Within MACE-MPA-0 (machine-learned potential), Ag3Cd2PO6 (space group C2/m) is found to have an atomic volume of 14.0 A^3/atom.
C10H4F2O2Se (space group Pnma) was studied in r2SCAN+rVV10, where its atomic volume equals 11.2 A^3/atom.
Zr2PbB (space group R-3m) was studied in DFT (r2SCAN), where its atomic volume equals 20.0 A^3/atom.
Within DFT (r2SCAN), CoNi3Ge2 (space group P4mm) (biaxial ε_∥ = +1.6%, (001) plane) is found to have an atomic volume of 12.1 A^3/atom.